Calculated properties

ZnSnBi2 in P4/mmm
functional: HSE
remark: doubtful: it includes the strain energy of another functional's geometry
enthalpy of formation: 0.20 eV atom⁻¹

Ti3VC2P2 in P-6m2, P-6m2 atomic arrangement with 15% mixed pairs
functional: r²SCAN
enthalpy of formation: -1.08 eV atom⁻¹

CuCd2ScTe4 in I-42m
functional: GAM
enthalpy of formation: -0.38 eV atom⁻¹

C4F6 in R-3m
functional: OFR2
remark: doubtful: it includes the strain energy of another functional's geometry
enthalpy of formation: -1.01 eV atom⁻¹

RbCd4Bi3 in P4/mmm
functional: r2SCAN+D3(BJ)
remark: doubtful: it includes the strain energy of another functional's geometry
enthalpy of formation: -0.14 eV atom⁻¹

Cd3BeSeTe3 in P3m1
functional: PET-OMat-S (machine-learned potential)
enthalpy of formation: -0.42 eV atom⁻¹

Cu8Al in I4/mmm
functional: r²SCAN
enthalpy of formation: -0.09 eV atom⁻¹

Pb4CdS4Se in R3m
functional: r²SCAN
enthalpy of formation: -0.67 eV atom⁻¹

IrNi7 in Fm-3m
functional: GGA-PBEsol
enthalpy of formation: 0.02 eV atom⁻¹

BaAl2SnO6 in P4/mmm
functional: SevenNet-0 (machine-learned potential)
enthalpy of formation: -2.26 eV atom⁻¹

Ca2GdIr2Ga7 in R-3m
functional: PBE+U
enthalpy of formation: -0.47 eV atom⁻¹

HgInPS in R3m
functional: r²SCAN
enthalpy of formation: -0.33 eV atom⁻¹

FeV3P4 in Pm
functional: r²SCAN
remark: doubtful
enthalpy of formation: -0.74 eV atom⁻¹

YPdAu4 in R3m
functional: SCAN
remark: doubtful: it includes the strain energy of another functional's geometry
enthalpy of formation: -0.63 eV atom⁻¹

PtSi2 in C2/m
functional: RPA@r2SCAN
enthalpy of formation: -0.28 eV atom⁻¹

Hg5ZnS3Se3 in P3m1
functional: N12
enthalpy of formation: -0.20 eV atom⁻¹